compound  symmetry  system  functional  volume [Å³ per atom]
tetragonal LaAgZr2O6  P4/mmm, #123  under an applied pressure of 8 GPa  MACE-MPA-0 (machine-learned potential)  13.7